| Compound | Case | Functional | Remark | Reaction energy (each species adsorbed separately) [eV] |
|---|---|---|---|---|
| *CH3N(CH)CH2 → *CH3N(CH)CH + *H on the Al/Ru-terminated RuAl(110) facet | - | rev-vdW-DF2 | not checked against measurements | -0.35 |
| H2O(ads) → OH(ads) + H(ads) on Ir(111) at a Cl precoverage of 7.8 nm⁻² | surface cell area 1.03 nm² | r²SCAN+rVV10//rev-vdW-DF2 | not checked against measurements; the layer rearranges into a higher form than its reference, and a lower one may exist; the search may have missed a lower arrangement of the layer | 1.29 |
| reaction NiH(tmeda)Cl* → Ni(tmeda)Cl* + H* on Al-terminated NiAl(100) | tmeda: tetramethylethylenediamine | rev-vdW-DF2 | this method puts whole depositions too far uphill | 0.10 |
| Si2H6(ads) → SiH3SiH2(ads) + H(ads) on Ru(10-15) at a Si precoverage of 5.9 nm⁻² | surface cell area 1.35 nm² | r²SCAN+rVV10//rev-vdW-DF2 | not checked against measurements; an adsorbate has partly split; an adsorbed state may be short-lived; it may split as it lands | -1.22 |